Simulation summary

[optB88-vdW//rev-vdW-DF2] the reaction CH3C(CH3)O* → CH3C(CH2)O* + H* on Ru(0001) (remark: not checked against measurements): ΔE of reaction with adsorbates at infinite separation = -0.49 eV
[r2SCAN+rVV10//rev-vdW-DF2] MoO₂Br* → MoOBr* + O* on Mo(321) (remark: this method puts whole depositions too far uphill): ΔE of reaction with adsorbates at infinite separation = -0.49 eV